Calculated properties

Calculations on LaAgAl5 in P4/mmm with r2SCAN meta-GGA yield an absorptive part of the interband relative permittivity at 0.5 eV of 53, an absorptive part of the interband relative permittivity at 0.75 eV of 42, an absorptive part of the interband relative permittivity at 1 eV of 37, an absorptive part of the interband relative permittivity at 1.25 eV of 25, an absorptive part of the interband relative permittivity at 1.5 eV of 24 and an absorptive part of the interband relative permittivity at 2 eV of 30.

Calculations on LaYCuAg in F-43m with r2SCAN meta-GGA yield an absorptive part of the interband relative permittivity at 3 eV of 8.0 and an absorptive part of the interband relative permittivity at 5 eV of 4.7.

With r2SCAN meta-GGA, we obtain for AuSc6Se5 in C2/m an absorptive part of the interband relative permittivity at 0.5 eV of 41, an absorptive part of the interband relative permittivity at 0.75 eV of 37, an absorptive part of the interband relative permittivity at 1 eV of 30, an absorptive part of the interband relative permittivity at 1.25 eV of 26, an absorptive part of the interband relative permittivity at 1.5 eV of 18 and an absorptive part of the interband relative permittivity at 2 eV of 8.1.

Calculations on CaPd2GeSi in P4/nmm with r2SCAN meta-GGA yield an absorptive part of the interband relative permittivity at 0.5 eV of 40, an absorptive part of the interband relative permittivity at 0.75 eV of 65, an absorptive part of the interband relative permittivity at 1 eV of 44, an absorptive part of the interband relative permittivity at 1.25 eV of 30, an absorptive part of the interband relative permittivity at 1.5 eV of 19 and an absorptive part of the interband relative permittivity at 2 eV of 9.5.

Calculations on Pd5AuSi in P4/mmm with r2SCAN meta-GGA yield an absorptive part of the interband relative permittivity at 3 eV of 12 and an absorptive part of the interband relative permittivity at 5 eV of 5.5.

Calculations on YMg2Au4Ga in R-3m with r2SCAN meta-GGA yield an absorptive part of the interband relative permittivity at 3 eV of 8.2 and an absorptive part of the interband relative permittivity at 5 eV of 5.5.

With r2SCAN meta-GGA, we obtain for Ca2Cu4As3P in P-4m2 an absorptive part of the interband relative permittivity at 3 eV of 13 and an absorptive part of the interband relative permittivity at 5 eV of 8.0.

With r2SCAN meta-GGA, we obtain for V12RhSi3 in Pmmm an absorptive part of the interband relative permittivity at 3 eV of 20 and an absorptive part of the interband relative permittivity at 5 eV of 9.8.